First-principles data

crystal, space group, method, density of states N(E) averaged over approximately EF ± 0.2 eV [states/eV per atom]
BaCdAg2Zn, F222, HSE06, 0.433